According to LAK on r²SCAN geometries, an In atom (bonded to 5 O; 2.73 Å from the defect) at an O vacancy holding two H (charge +2; as one H on metal and a hydroxyl; the missing O was bonded to 2 In and 2 Zn; nearest metals In at 1.9 Å, Zn at 2.1 Å, Zn at 2.2 Å, In at 2.6 Å and Zn at 3.7 Å) in amorphous oxide with a metal composition of In:Ga:Zn = 5:1:3 (remark: such values missed their lab check, which had only other elements; a learned potential made the glass) has a QCC C_Q for In-115 of -180 MHz.
According to r²SCAN+rVV10, the ligand transfer F* + SiCl4 → Cl* + SiFCl3, which hands Cl to a top Al atom (originally bonded to 5 F; already with 1 Cl in place of as many F) on 5-coordinate surface site on α-AlF3(01-12) (1.92 nm^2 surface supercell) (remark: not checked against measurements; other bonds change too) has an E(adsorbed products) − E(separated reactants) of -0.33 eV.
According to HSE06 ΔSCF on r²SCAN+rVV10 geometries, an F atom (in F4Mo; bonded to Mo; F-Mo 1.86 Å) of reacted MoF6 (split into F4Mo (on Hf and O) and 2 × F (on Hf)) on bare monoclinic-phase HfO2 (001) substrate (at a coverage of 0.95/nm²) (remark: not checked against measurements; the surface is metastable, as it has a lower form; other products may be lower) has a F 1s core-electron binding energy shift (ΔCEBE) relative to F bound to Mo in an isolated MoF6 molecule of -2.44 eV.
According to PBEsol (partly with r²SCAN force constants) + T-matrix and Boltzmann transport, In-site Co (Co_In) in bixbyite In2O3 (S6-symmetric In site, q = +1, 1 unpaired electron(s), no free-carrier scattering, 1×10²⁰ cm⁻³) (remark: the same calculation in r2SCAN missed its lab check on dopants that give free carriers; the defect's scattering is probably a little low; leaves out scattering by the defect's spin or reorientation; the change in the bonds probably reaches beyond the atoms calculated; sensitive to a small gap between the defect's levels) has a relative lowering of the 300 K lattice thermal conductivity of 6.5 % and an increase in thermal resistivity at room temperature of 5.4 m K/kW.
According to PBEsol ΔSCF on r²SCAN geometries, the Ge-Ca pair (Ge_Al–Ca_Al) in wurtzite AlN (charge 0, atom: Ca with 4 N at 2.18 to 2.24 Å, part of the defect) (remark: such values missed their lab check, which had only other elements) has a Ca 2p core-level binding energy shift relative to substitutional Ca on the Al site in charge state -1 of 0.56 eV.
At the HSE06 on r²SCAN geometries level, an O vacancy with one H 3.1 Å away (charge 0; as H on metal; the missing O was bonded to 1 In, 1 Ga and 2 Zn; the metals nearest to the vacant site are Zn at 1.9 Å, In at 2.2 Å, In at 2.4 Å, Ga at 2.7 Å and Ga at 3.4 Å) in amorphous In-Ga-Zn oxide (In:Ga:Zn = 4:2:3) (remark: not checked against measurements; a learned potential made the glass; it may ionize in a larger cell; this form is never the stable one in HSE06) shows an RMS field spread σ_B of the whole In, Ga and H EPR hyperfine pattern about its center of gravity of 359.3 mT, a root-mean-square width of the entire electron spin resonance spectrum arising from indium, gallium and hydrogen hyperfine interactions (neglecting the nucleus that broadens it most) of 28.3 mT and a spin PR (fraction of the ~170-atom supercell) of 0.043.
According to DFT-r2SCAN, In at the Rh(111)/α-quartz SiO2(0001) coincidence interface with O-terminated SiO2 (preferred site, area per solute 0.81 nm², surface cell ratio 13:4, relative rotation 13.9°, residual SiO2 strain -1.5% / -1.5%) (remark: an idealized interface, with no sites tried inside the SiO2) has a nearest O neighbour distance from the In solute of 2.18 Å, a nearest Rh neighbour distance from the In solute of 2.70 Å, a Bader charge of the In solute of 1.13 e and a site volume of the In solute from Voronoi tessellation of 15.3 Å3.
According to LAK on r²SCAN geometries, an O atom (bonded to 2 In and 2 Zn; 2.89 Å from the defect) at an O vacancy (charge +2; the missing O was bonded to 2 In and 2 Zn; nearest metals In at 2.4 Å, In at 2.7 Å, Zn at 2.7 Å, Zn at 2.7 Å and Zn at 2.7 Å) in amorphous indium zinc oxide with an atomic In:Zn ratio of 1:1 (remark: such values missed their lab check; a learned potential made the glass; the sign means little, as η is near 1) has a ¹⁷O quadrupolar coupling constant C_Q of -2.10 MHz.
According to DFT-r2SCAN, an O atom (bonded to 2 In, 1 Ga and 1 Zn; 3.05 Å from the defect) at an O vacancy holding one H (charge -1; as H on metal; the missing O was bonded to 2 Ga and 1 Zn; nearest metals Ga at 1.5 Å, Ga at 1.5 Å, Zn at 2.0 Å, Zn at 3.8 Å and In at 3.8 Å) in amorphous InGaZnO4 (remark: not checked against measurements; a learned potential made the glass; metals trap two of the electrons, and in HSE06 such forms are almost never as stable as charge +1; without the cell's charged background, about 0.2 eV higher per unit of positive charge; with the core hole its sign may differ) has an initial-state O 1s binding energy relative to the average for oxygen in the defect-free film of 0.26 eV and an O 1s binding energy shift in the initial-state approximation, relative to the same atom without the defect of 0.02 eV.
According to DD-PBE0 on HSE06 geometries, the C-Ti pair (C_i–Ti_Si) in 4H-SiC (4H polytype, charge +1, spin 1/2, on the quasi-cubic site of Si, about Cs symmetry, nucleus: Ti with 6 C at 1.98 to 2.59 Å, part of the defect, 2.31 Å from the atom with the most spin) (remark: this charge is never the stable one) has a Voronoi spin population of the atom of 0.285 electrons.
According to DFT-HSE06, the Te-Bi pair (Te_Si–Bi_Si) in diamond cubic Si (total magnetic moment 1 μB for q = +2 and 0 μB for q = +1) (remark: one charge is never the lowest (negative U); it has rearranged away from the named sites; the pair isn't bound at some charges; one vibration describes it poorly; such values missed their lab check) has an electron–phonon coupling strength (Huang–Rhys factor) in charge state +2, from the geometry of charge state +1 of 61, an effective phonon energy ħΩ in charge state +2, along the +2/+1 configuration coordinate of 6 meV, an electron–phonon coupling strength (Huang–Rhys factor) in charge state +1, from the geometry of charge state +2 of 52, an effective phonon energy ħΩ in charge state +1, along the +2/+1 configuration coordinate of 10 meV and a free-to-bound emission linewidth at 0 K (electron capture in charge state +2) of 0.09 eV.
According to HSE06 on r²SCAN geometries, an O atom (bonded to 3 In at 2.00 to 2.05 Å) in amorphous In-Ga oxide (In:Ga = 1:1) (defect-free, quenched sample 6) (remark: such values missed their lab check; a learned potential made the glass) has a ¹⁷O quadrupolar coupling constant C_Q of 6.28 MHz.